DFT results

crystal; space group; system; observed; functional; result
orthorhombic W3ZrS6Te2; Imm2, #44; +1% uniaxial strain parallel to [001]; -; HSE06+D3(BJ); "electronic DOS in a window of about ±0.4 eV centered on the Fermi energy 0.228 states/eV per atom; energy relative to the unstrained structure 1.200 meV atom⁻¹; longitudinal stress in uniaxial tension (+) or compression (−) 1.955 GPa"
cubic Sr3PbO4; Pm-3m, #221; -; -; r2SCAN meta-GGA; mean atomic volume 17 Å³ per atom
CoS; P63/mmc; -; CoS (β, P63/mmc): formation enthalpy -19.8 kcal/mol (298 K); r2SCAN meta-GGA; enthalpy of formation -0.1 eV per atom
La8W2Te4SeS; C2/m; on the lattice of La8Sb2Te4SeS; -; r2SCAN meta-GGA; "average distance from each atom to its closest neighbor 3.019 angstrom; W-site bond length averaged over the 6 nearest neighbours 2.998 angstrom"